Simulation summary

compound, system, functional, remark, result
Ta in place of one Si atom 3.8 Å below the Co/Si-terminated CoSi2(110) surface, -, RPBE on rescaled rev-vdW-DF2 geometries, the same calculation in rev-vdW-DF2 missed its lab check on pure metals, substitution energy of Ta for Si relative to bulk Ta and bulk Si 0.46 eV
Ni-for-N substitution at one site 0.8 Å below the N-terminated epsilon-TaN(10-11) surface, Ni relaxes off the site, BEEF-vdW on rescaled rev-vdW-DF2 geometries, the same calculation in rev-vdW-DF2 missed its lab check on pure metals, "substitution energy (Ni taken from ferromagnetic solid Ni, N returned to gaseous NH3 minus 3/2 H2) 1.61 eV; E_seg (vs. equivalent site 4.8 Å deep, negative when this site is preferred) -3.76 eV"
Pd in place of one Rh atom 2.2 Å below the stepped Rh(211) surface, -, rev-vdW-DF2, this method missed its lab check on pure metals, "substitution energy of Pd for Rh relative to bulk Pd and bulk Rh 0.25 eV; E_seg (vs. equivalent site 4.5 Å deep, negative when this site is preferred) -0.04 eV"
Co substituted for one N atom 4.3 Å below the TiN(100) surface, -, RPBE on rescaled rev-vdW-DF2 geometries, the same calculation in rev-vdW-DF2 missed its lab check on pure metals; a lower state may have been missed; a lower magnetic state may have been missed, "substitution energy (Co taken from ferromagnetic solid Co, N returned to gaseous NH3 minus 3/2 H2) 4.26 eV"